W3Mo3Al2 in #25, Si atom occupying an Al lattice site (Si_Al) (site 1 of 2), 1 in 8 by r2SCAN+SOC → D(E) averaged from about 0.4 eV below to about 0.4 eV above E_F 0.419 states/eV per atom
La9AlSn2 in #123, neutral Al on the Sn site (Al_Sn), 24-atom cell by r2SCAN+SOC → D(E) averaged from about 0.4 eV below to about 0.4 eV above E_F 1.143 states/eV per atom
TiMo3Se5Te3 in P1, neutral Mo vacancy (site 1 of 3), 24-atom cell by HISS → D(E) averaged from about 0.4 eV below to about 0.4 eV above E_F 0.432 states/eV per atom
WAl4 in #1, Cu atom occupying an Al lattice site (Cu_Al) (site 5 of 7), 1 in 24 by HISS → D(E) averaged from about 0.4 eV below to about 0.4 eV above E_F 0.198 states/eV per atom
CaYIr2Ga in #5, neutral Ga vacancy (V_Ga), 35-atom cell by GGA-PBEsol → D(E) averaged from about 0.4 eV below to about 0.4 eV above E_F 0.487 states/eV per atom
3C-metallic silver, Zr at a substitutional site (Zr_Ag), 1 in 27 by r²SCAN (remark: doubtful) → D(E) averaged from about 0.4 eV below to about 0.4 eV above E_F 0.386 states/eV per atom
MnIr5 in P2/m by vdW-DF-C09 → D(E) averaged from about 0.4 eV below to about 0.4 eV above E_F 0.977 states/eV per atom, spin polarization ratio near the Fermi energy 11.89 %, maximum local spin moment 2.044 μ_B
Hf6Ir5Rh in #2, neutral native Hf interstitial (Hf_i), 24-atom cell by GGA-PBEsol → D(E) averaged from about 0.4 eV below to about 0.4 eV above E_F 0.517 states/eV per atom
Ag3PSe4 in #215 by GGA-PBEsol → D(E) averaged from about 0.4 eV below to about 0.4 eV above E_F 0.271 states/eV per atom
V2ZnN in #194, neutral N on the Zn site (N_Zn), 32-atom cell by r²SCAN → D(E) averaged from about 0.4 eV below to about 0.4 eV above E_F 0.623 states/eV per atom
MgHfAl2 in #123, Ag atom occupying a Mg lattice site (Ag_Mg), 1 in 8 by N12-SX → D(E) averaged from about 0.4 eV below to about 0.4 eV above E_F 0.234 states/eV per atom
Si5C7 in #25, Bi atom occupying a Si lattice site (Bi_Si) (site 4 of 5), 1 in 20 by GFN1-xTB (tight binding) → D(E) averaged from about 0.4 eV below to about 0.4 eV above E_F 0.126 states/eV per atom